Computed values

We ran rev-vdW-DF2//r2SCAN+rVV10 on the reaction Si-N-H* + Si2Cl6 → Si-N-Si(SiCl3)Cl2* + HCl (next cycle's ligand exchange; following N-H* + SiCl4 → N-SiCl3* + HCl and then N-SiCl3* + NH3 → N-SiCl2(NH2)* + HCl and then N-SiCl2(NH2)* + NH3 → N-SiCl(NH2)2* + HCl and then N-SiCl(NH2)2* + NH3 → N-Si(NH2)3* + HCl; the grafted Si is bonded to one NH of the surface; SiCl3 = trichlorosilyl) on β-Si3N4(0001) terminated with 6.0 NH2 and 6.0 NH groups per nm² (1.50 nm² supercell) (remark: not checked against measurements) and found that its E(pre-reaction complex) − E(surface) − E(gas-phase reactant) is -0.99 eV, its E(separated products) − E(separated reactants) is -0.30 eV, its reaction energy at the best site found, after byproduct desorption and relative to the separated reactants is -0.40 eV, its reaction energy ΔE from non-interacting reactants to adsorbed products, desorption not included is -0.71 eV and its gaseous product desorption energy is 0.41 eV.